DFT results

Task: estimate the PBEsol result for CuAuRb<sub>2</sub>Se<sub>2</sub> [C2/m] (on the lattice of Rb2AuCuTe2).
Answer: lowest optical phonon frequency at Γ (imaginary shown as negative) 25.14 1/cm

Task: estimate the AM05 result for TlCo<sub>3</sub>Mn<sub>2</sub> [Cmmm].
Answer: total magnetic moment per atom 1.57 μB/atom